According to GW (G₀W₀@PBE), ordered In0.5Ga0.5P (space group No. 156) (sheared by +3% between the [11-20] and [1-100] axes) has a calculated minimum direct band gap of 1.280 eV. Experiment gives unstrained In0.5Ga0.5P (alloy, F-43m) a band gap of 1.9 eV (298 K, direct, disordered, lattice-matched to GaAs, spectroscopic ellipsometry).

According to HSE06@PBE, MgAl2O4 spinel (space group No. 227) (-1.5% isotropic strain within the (001) plane) has a calculated minimum direct band gap of 7.198 eV.

At the rev-vdW-DF2 level, half-Heusler LuNiBi (remark: doubtful: the gap is so narrow that the bands may be crossed or inverted) shows a calculated minimum direct band gap of 0.022 eV.

According to HSE06@PBE, CdSe (space group No. 186) (keeping the CdS lattice) has a calculated minimum direct band gap of 1.778 eV. Experiment gives unstrained CdSe (hexagonal, P63mc) a band gap of 1.75 eV.